1. LaCu5Si (lanthanum copper silicide) (P21/c): r2SCAN formation energy -0.21 eV per atom
2. Mg3RuO5 (magnesium ruthenium oxide) (Cmc21): r2SCAN ρ 4.74 g/cc, formation energy ΔEcp relative to the most competing phases 92 meV atom⁻¹, E_coh 5.14 eV per atom
3. HfGe2N4 (C2/m): r2SCAN V/N 11.9 Å3/atom
4. W6Co5Al2 intermetallic (C2/m): r2SCAN ρ 14.15 g/cc, E_coh 6.09 eV per atom, Fermi-level density of states 0.723 per eV per atom
5. Bi2CuInO6 (bismuth copper indium oxide) (P21/c): r2SCAN+rVV10 ρ 9.14 g/cc, formation energy ΔEcp relative to the most competing phases 90 meV atom⁻¹, E_coh 4.15 eV per atom
6. CrRu3 intermetallic (P63/mmc), (10-12) surface plane: r2SCAN work function 4.26 eV
7. FePd2Au (I4/mmm): r2SCAN net magnetization 0.99 μB/atom
8. CrPoI (P21/m): r2SCAN+rVV10 G 14 GPa, Young's modulus (Y) 35 GPa